Calculated properties

Na2AgPbCl6 (R3), Mg atom occupying a Na lattice site (site 1 of 2), 1 in 8 by DFT (LDA) (remark: doubtful: it includes the strain energy of another functional's geometry) => substitution energy -1.66 eV
lead telluride (P6_3/mmc), (11-20)-oriented surface, 13.5 Å film by optB88-vdW => calculated band gap 0.59 eV; vs expt.: bulk PbTe (Fm-3m): band gap 0.32 eV (298 K)